First-principles data

When outward diffusion of H at the Ru(10-11) surface (the most weakly bound atom of an adsorbed layer of 10.6 H atoms/nm² (7 per cell), with the others left on the surface, from its most stable site up to 2.15 Å deep to that on the surface, no tunneling) is calculated with BEEF-vdW + harmonic transition-state theory on rescaled rev-vdW-DF2 geometries and vibrations (remark: not checked against measurements; the saddle leads to a state with another adatom moved), the decadic logarithm of the 200 °C rate coefficient in s⁻¹ is 9.9, the decadic logarithm of the 300 °C rate coefficient in s⁻¹ is 10.4 and the decadic logarithm of the 400 °C rate coefficient in s⁻¹ is 10.8.